Simulation summary

According to r2SCAN+rVV10 with HSE06 band edges, the SrFI/MoTe2 vdW heterojunction (remark: this method failed a lab check: barrier for holes) has a valence band offset of the bottom layer with respect to the top layer of 2.18 eV.

According to r2SCAN+rVV10 with HSE06 band edges, the MgBr2/SnSe vdW heterojunction (remark: this method failed a lab check: barrier for holes) has a valence band offset of the bottom layer with respect to the top layer of 3.42 eV.

At the r2SCAN+rVV10 with HSE06 band edges level, the BN/MoSeTe vdW heterojunction (remark: this method failed a lab check: barrier for holes) shows a valence band offset of the bottom layer with respect to the top layer of 1.79 eV.

At the r2SCAN+rVV10 with HSE06 band edges level, the BiBrTe/antimonene vdW heterojunction (remark: this method failed a lab check: barrier for holes) shows a valence band offset of the bottom layer with respect to the top layer of 1.02 eV.

According to r2SCAN+rVV10 with HSE06 band edges, the BiITe/MgAl2Se4 vdW heterojunction (remark: this method failed a lab check: barrier for holes) has a valence band offset of the bottom layer with respect to the top layer of 0.388 eV.

At the r2SCAN+rVV10 with HSE06 band edges level, the LaOCl/ZrS2 vdW heterojunction (remark: this method failed a lab check: barrier for holes) shows a valence band offset of the bottom layer with respect to the top layer of 1.05 eV.

At the r2SCAN+rVV10 with HSE06 band edges level, the ZrNBr/HfS2 vdW heterojunction (remark: this method failed a lab check: barrier for holes) shows a valence band offset of the bottom layer with respect to the top layer of 0.102 eV.